In experiments on undoped Se (P3121), the band gap is 1.8 eV (298 K). At the hybrid DFT (HSE06) level, a neutral O interstitial in Se in P3121 (27-atom cell) shows a calculated widest gap near the Fermi level of 1.119 eV and a calculated gap between filled and empty levels of 1.119 eV. According to LAK, Hf5CP3N in Cm has a density of states within about 0.4 eV of the Fermi level of 0.310 states/eV per atom. At the HSE06@PBE level, ordered Sn0.5Ge0.5O2(010) surface in Cmmm (13.1 Å thin film) shows a calculated smallest direct gap of 2.592 eV. According to optB88-vdW, PdAu(11-20) surface in P-6m2 (8.4 Å thin film) (remark: doubtful: it includes the strain energy of another functional's geometry) has a surface energy of 1.6 J/m². According to DFT (PBEsol), Hf2RuNi in P4/mmm has an elastic constant C13 of 132.7 GPa, an elastic constant C33 of 254.5 GPa, an elastic constant C44 of 63.63 GPa, a Poisson's ratio (Hill average) of 0.332, a longitudinal speed of sound in a polycrystal of 4.520 km/s and a transverse speed of sound in a polycrystal of 2.268 km/s. According to PET-OMAD-S (machine-learned potential), Nb3VC2 in P3m1 has a formation energy of -0.5 eV per atom. At the DFT (PBEsol) level, the (001) surface of MoCo2B4 in Immm (6.2 Å film) shows a density of states within about 0.2 eV of the Fermi level of 0.646 states/eV per atom. At the DFT (PBE) level, neutral F at an interstitial site in MgCdZn4O6 in P1 (supercell size: 24 atoms, reference: pure elements) shows a formation energy of -0.2 eV.